| Compound | Symmetry | System | Functional | Remark | Result |
|---|---|---|---|---|---|
| Ba3Zn2P4 | C2/m | - | PBEsol | - | bulk modulus B 52 GPa |
| PtAu3Ag4 | P-1 | neutral vacant Pt site, 32-atom cell, from the pure elements | PET-MAD-S 1.6 (machine-learned potential) | - | E_f 1.15 eV |
| GdH3 | P-3c1 | neutral Li interstitial, 24-atom cell | HSE06 | doubtful | DOS spin polarization near EF 20.15 % |
| Ag2SiTe3 | Cmc21 | - | r2SCAN | - | calculated energy gap 0.79 eV |
| Nb4Mn5Al | P4/mmm | - | MACE-MPA-0 (machine-learned potential) | - | c44 70.42 GPa; ν_VRH 0.312; aggregate compressional wave velocity VP 6.253 km s⁻¹; transverse elastic wave velocity in the polycrystal 3.269 km s⁻¹; Debye characteristic temperature from elastic data 449.0 K |
| CsAcS2 | R-3m | (11-20) surface, 8.9 Å film | r2SCAN+rVV10 | - | surface energy γ 0.71 J/m2 |
| Ta4Rh3 | P6/mmm | neutral vacant Ta site (15-fold site), 28-atom cell, Rh-rich | HSE06 | doubtful: it includes the strain energy of another functional's geometry | E_f 3.43 eV |
| ScAl2GaO6 | R3 | - | SevenNet-0 (machine-learned potential) | - | modulus of rigidity (Hill average) 94.69 GPa; VRH Young's modulus 246.2 GPa; c11 357.0 GPa; c12 160.8 GPa; c13 121.8 GPa; c33 330.3 GPa |